First-principles data

BaTeO3 (barium tellurite) (Pnma) by r2SCAN meta-GGA → E_above_hull 49 meV per atom, cohesive energy E_c 4.61 eV per atom, D_calc 5.22 g/cm³, spin-orbit-corrected formation energy per atom -2.038 eV per atom
magnesium nickel phosphide Mg2Ni5P3 (Cmc2_1) by r2SCAN meta-GGA → average Mg Bader charge 1.66 e, average Ni Bader charge -0.12 e, average P Bader charge -0.90 e